## Y3ScAg2 (space group P4/mmm), (110) surface, 10.0 Å film
r²SCAN results
density of electronic states g(E) within roughly 0.2 eV on either side of the Fermi level: 1.053 states/eV per atom

## (110)-oriented tetragonal Sn$_{3}$AsTe$_{2}$ surface (space group I4/mmm), 6.1 Å thick
HSE06 results
remark: doubtful
density of electronic states g(E) within roughly 0.2 eV on either side of the Fermi level: 0.411 states/eV per atom

## rhombohedral Pt$_{3}$Ni (space group R-3m)
HSE06 results
density of electronic states g(E) within roughly 0.2 eV on either side of the Fermi level: 0.461 states/eV per atom
spin polarisation near the Fermi level: -0.13 %
maximum local spin moment: 1.340 μB

## (10-11)-oriented rhombohedral Au$_{2}$SnSb$_{2}$ surface (space group R-3m), 10.6 Å thick
MS-B86bl results
density of electronic states g(E) within roughly 0.2 eV on either side of the Fermi level: 0.436 states/eV per atom

## (001)-oriented cubic K$_{3}$WS$_{4}$ surface (space group I-43m), 15.2 Å thick
r²SCAN+SOC results
density of electronic states g(E) within roughly 0.2 eV on either side of the Fermi level: 0.743 states/eV per atom

## (001)-oriented monoclinic AlBiS$_{2}$ surface (space group P2/c), 11.8 Å thick
HSE06 results
density of electronic states g(E) within roughly 0.2 eV on either side of the Fermi level: 0.140 states/eV per atom

## (10-10)-oriented trigonal NbMoCo$_{4}$ surface (space group P-3m1), 8.1 Å thick
r²SCAN results
density of electronic states g(E) within roughly 0.2 eV on either side of the Fermi level: 1.107 states/eV per atom
spin polarisation near the Fermi level: -31.61 %

## Mg$_{6}$AuGa, slab model of the (100) surface, thickness ≈ 7 Å, indexed as {110} in the underlying tetragonal cell, Al substituted for the outermost Mg
HSE06 results
remark: doubtful
density of electronic states g(E) within roughly 0.2 eV on either side of the Fermi level: 0.457 states/eV per atom

## (11-20)-oriented rhombohedral PdTe surface (space group R3m), 16.6 Å thick
HSE06 results
density of electronic states g(E) within roughly 0.2 eV on either side of the Fermi level: 0.247 states/eV per atom

## (001)-oriented monoclinic CoPtSi$_{2}$ surface (space group P2$_{1}$), 4.7 Å thick
PBEsol results
density of electronic states g(E) within roughly 0.2 eV on either side of the Fermi level: 0.517 states/eV per atom

## IrInO4 (space group P2/c), (001) surface, 10.6 Å film
r²SCAN results
density of electronic states g(E) within roughly 0.2 eV on either side of the Fermi level: 0.638 states/eV per atom

## (110)-oriented tetragonal Ir$_{5}$CoAl$_{4}$ surface (space group P4/mmm), 8.4 Å thick
r²SCAN results
density of electronic states g(E) within roughly 0.2 eV on either side of the Fermi level: 0.481 states/eV per atom
spin polarisation near the Fermi level: 5.84 %
maximum local spin moment: 2.289 μB

## TaNbSi, slab model of the (110) surface, thickness ≈ 9 Å, indexed as {112} in the underlying tetragonal cell, Hf substituted for the outermost Ta
HSE06 results
density of electronic states g(E) within roughly 0.2 eV on either side of the Fermi level: 0.495 states/eV per atom

## (001)-oriented monoclinic Cr$_{2}$ZrS$_{4}$ surface (space group C2/m), 16.2 Å thick
LDA results
density of electronic states g(E) within roughly 0.2 eV on either side of the Fermi level: 0.540 states/eV per atom
spin polarisation near the Fermi level: 26.60 %
maximum local spin moment: 2.893 μB

## (11-20)-oriented hexagonal Au$_{3}$Ag$_{2}$Sn$_{3}$ surface (space group P6$_{3}$/mcm), 8.2 Å thick
PBEsol results
remark: doubtful: the cells may differ in a second way, such as a distortion that only some of them made, so their differences needn't come from the stated change
density of electronic states g(E) within roughly 0.2 eV on either side of the Fermi level: 0.345 states/eV per atom

## (001)-oriented orthorhombic MgRhIn$_{2}$ surface (space group Cmcm), 12.6 Å thick
LDA results
density of electronic states g(E) within roughly 0.2 eV on either side of the Fermi level: 0.545 states/eV per atom

## monoclinic Au$_{4}$Ag$_{5}$In (space group C2/m)
SG4 results
remark: doubtful
density of electronic states g(E) within roughly 0.2 eV on either side of the Fermi level: 0.255 states/eV per atom

## (100)-oriented monoclinic NiNbO$_{4}$ surface (space group C2/m), 11.4 Å thick
optPBE-vdW results
density of electronic states g(E) within roughly 0.2 eV on either side of the Fermi level: 0.252 states/eV per atom
spin polarisation near the Fermi level: 21.94 %
maximum local spin moment: 1.164 μB

## (10-10)-oriented trigonal LaScNi$_{2}$Sn$_{2}$ surface (space group P-3m1), 11.5 Å thick
PBEsol results
density of electronic states g(E) within roughly 0.2 eV on either side of the Fermi level: 0.861 states/eV per atom

## Ca5LaN4 (space group C2/m)
HSE06 results
density of electronic states g(E) within roughly 0.2 eV on either side of the Fermi level: 0.128 states/eV per atom

## ScPt2Si (space group Cmcm), (010) surface, 9.8 Å film
vdW-DF-cx results
density of electronic states g(E) within roughly 0.2 eV on either side of the Fermi level: 0.330 states/eV per atom

## Ag8Sn (space group I4/mmm), (001) surface, 6.1 Å film
r²SCAN results
remark: doubtful
density of electronic states g(E) within roughly 0.2 eV on either side of the Fermi level: 0.238 states/eV per atom

## TaGe2 (space group P6222), (11-20) surface, 4.1 Å film
LDA results
remark: doubtful
density of electronic states g(E) within roughly 0.2 eV on either side of the Fermi level: 0.545 states/eV per atom

## (100)-oriented tetragonal NiAlNO surface (space group P4/nmm), 7.1 Å thick
HSE06 results
density of electronic states g(E) within roughly 0.2 eV on either side of the Fermi level: 0.205 states/eV per atom

## Mo3Al2C (space group P4132), (001) surface, 5.1 Å film
PBEsol results
density of electronic states g(E) within roughly 0.2 eV on either side of the Fermi level: 0.825 states/eV per atom

## Ta2NbWC4 (space group P4mm), (110) surface, 6.6 Å film
r²SCAN+SOC results
density of electronic states g(E) within roughly 0.2 eV on either side of the Fermi level: 0.394 states/eV per atom

## (100)-oriented tetragonal CaPt$_{2}$AlSi surface (space group P4/nmm), 12.4 Å thick
HSE12 results
density of electronic states g(E) within roughly 0.2 eV on either side of the Fermi level: 0.367 states/eV per atom

## (10-10)-oriented hexagonal Fe$_{3}$Sn surface (space group P6$_{3}$/mmc), 9.3 Å thick
HSE06 results
density of electronic states g(E) within roughly 0.2 eV on either side of the Fermi level: 0.266 states/eV per atom
spin polarisation near the Fermi level: -27.87 %
maximum local spin moment: 3.044 μB

## tetragonal CaRu$_{2}$C$_{2}$ (space group I4/mmm)
PBEsol results
density of electronic states g(E) within roughly 0.2 eV on either side of the Fermi level: 0.364 states/eV per atom
shear modulus (VRH average): 59.74 GPa
E$_{Hill}$: 153.5 GPa
elastic stiffness coefficient c$_{11}$: 296.5 GPa
elastic stiffness coefficient c$_{12}$: 151.3 GPa
elastic stiffness coefficient c$_{13}$: 45.39 GPa

## (001)-oriented monoclinic NiCo$_{2}$Se$_{4}$ surface (space group C2/m), 15.8 Å thick
PBEsol results
density of electronic states g(E) within roughly 0.2 eV on either side of the Fermi level: 0.871 states/eV per atom

## AgCu$_{2}$Sn$_{4}$, slab model of the (10-11) surface, roughly 7 angstroms thick, using the ordered phase's crystallographic axes, outermost tin atoms replaced by bismuth
r²SCAN results
density of electronic states g(E) within roughly 0.2 eV on either side of the Fermi level: 0.333 states/eV per atom

## orthorhombic ScTa$_{2}$Ru (space group Immm)
r²SCAN+SOC results
density of electronic states g(E) within roughly 0.2 eV on either side of the Fermi level: 0.740 states/eV per atom
mean Fermi speed: 3.708 10⁵ m/s